DFT (PBEsol) predicts that RuCrSb2 [Pmc2_1] (magnetic ordering: 90° spiral) (remark: doubtful) has a magnetic energy difference ΔE vs. the FM-start calculation of 53.66 meV per Cr atom. DFT (PBEsol) predicts that CrNi3Al2 [Cmmm] (spins 120° spiral) (remark: doubtful) has a magnetic energy difference ΔE vs. the FM-start calculation of 98.70 meV per Cr atom. HSE06 hybrid DFT gives CrPdP [P-62m] (moments aligned ↑↑↓) (remark: doubtful) a magnetic energy difference ΔE vs. the FM-start calculation of 286.5 meV per Cr atom. LDA+U+SOC gives Ag2CrO2 [P-3m1] (moments aligned ↑↑↓) (remark: doubtful) a magnetic energy difference ΔE vs. the FM-start calculation of 39.63 meV per Cr atom. r2SCAN meta-GGA predicts that CrNi3Te4 [R3m] (magnetic ordering: 120° spiral) (remark: doubtful) has a magnetic energy difference ΔE vs. the FM-start calculation of 26.35 meV per Cr atom. DFT (PBEsol) gives CrRh2Se4 [C2/m] (spins up-up-down) (remark: doubtful) a magnetic energy difference ΔE vs. the FM-start calculation of -48.95 meV per Cr atom. r2SCAN meta-GGA predicts that B20 chromium monogermanide [P2_13] (tetrahedral spin order) (remark: doubtful) has a magnetic energy difference ΔE vs. the FM-start calculation of -64.41 meV per Cr atom. DFT-LDA predicts that CrPt3 [P6_3/mmc] (up-down-up-down spin configuration) (remark: doubtful) has a magnetic energy difference ΔE vs. the FM-start calculation of 12.16 meV per Cr atom.